{"compound": "Cu2MgGeSe4", "space_group": "I-42m, No. 121", "system": "(100) facet, 14.3 Å film", "method": "hybrid DFT (HSE06)", "average nearest-neighbor distance [Å]": 2.367, "vertical distance between the film's topmost and bottommost nuclei [Å]": 14.60, "minimum nearest-neighbour distance [Å]": 2.248}
{"compound": "Zn2AuMg3", "space_group": "P4/mmm, No. 123", "system": "(110) facet, 4.7 Å film", "method": "DFT (r2SCAN)", "average nearest-neighbor distance [Å]": 2.780, "vertical distance between the film's topmost and bottommost nuclei [Å]": 2.765, "minimum nearest-neighbour distance [Å]": 2.762}
{"compound": "AlLiTe2", "space_group": "I-42d, No. 122", "system": "(110) facet, 11.2 Å film", "method": "hybrid DFT (HSE06)", "average nearest-neighbor distance [Å]": 2.612, "vertical distance between the film's topmost and bottommost nuclei [Å]": 9.824, "minimum nearest-neighbour distance [Å]": 2.466}
{"compound": "AlCuPtZr", "space_group": "F-43m, No. 216", "system": "(110) facet, 6.7 Å film", "method": "DFT (r2SCAN)", "average nearest-neighbor distance [Å]": 2.621, "vertical distance between the film's topmost and bottommost nuclei [Å]": 4.959, "minimum nearest-neighbour distance [Å]": 2.553}
{"compound": "CoAl3", "space_group": "P-3m1", "system": "(11-20) surface, 8.4 Å film", "method": "DFT (r2SCAN)", "average nearest-neighbor distance [Å]": 2.457, "vertical distance between the film's topmost and bottommost nuclei [Å]": 6.976, "minimum nearest-neighbour distance [Å]": 2.320}
{"compound": "InCu4Mn", "space_group": "P6_3mc, No. 186", "system": "(10-10) facet, 12.7 Å film", "method": "DFT-PBEsol", "average nearest-neighbor distance [Å]": 2.512, "vertical distance between the film's topmost and bottommost nuclei [Å]": 11.32, "minimum nearest-neighbour distance [Å]": 2.341}
{"compound": "In2AgNi2", "system": "film, in (0001) orientation,, about 10 Å thick (on the ordered crystal's own axes), with Pd for the outermost In", "method": "DFT-PBEsol", "average nearest-neighbor distance [Å]": 2.489, "thickness between the outermost atoms [Å]": 8.440, "substituent–host nearest-neighbor distance in the film [Å]": 2.411}
{"compound": "In4SbTe3", "space_group": "I4/mmm, No. 139", "system": "(100) facet, 9.2 Å film", "method": "DFT (r2SCAN)", "average nearest-neighbor distance [Å]": 3.027, "vertical distance between the film's topmost and bottommost nuclei [Å]": 6.716, "minimum nearest-neighbour distance [Å]": 2.939}
{"compound": "CoAs2O6", "space_group": "P-31m, No. 162", "system": "(10-11) facet, 12.1 Å film", "method": "hybrid DFT (HSE06)", "remark": "not the ground state", "average nearest-neighbor distance [Å]": 1.821, "vertical distance between the film's topmost and bottommost nuclei [Å]": 11.26, "minimum nearest-neighbour distance [Å]": 1.683}
{"compound": "ZnIrCrTi", "space_group": "F-43m, No. 216", "system": "(110) facet, 10.7 Å film", "method": "DFT-PBEsol", "average nearest-neighbor distance [Å]": 2.525, "vertical distance between the film's topmost and bottommost nuclei [Å]": 8.976, "minimum nearest-neighbour distance [Å]": 2.444}
{"compound": "BaAg3In", "space_group": "I4mm", "system": "(100) surface, 10.0 Å film", "method": "DFT (r2SCAN)", "average nearest-neighbor distance [Å]": 2.868, "vertical distance between the film's topmost and bottommost nuclei [Å]": 8.302, "minimum nearest-neighbour distance [Å]": 2.726}
{"compound": "Sn2Ga2In3", "space_group": "C2/m, No. 12", "system": "(100) facet, 5.1 Å film", "method": "DFT (r2SCAN)", "average nearest-neighbor distance [Å]": 2.973, "vertical distance between the film's topmost and bottommost nuclei [Å]": 3.299, "minimum nearest-neighbour distance [Å]": 2.807}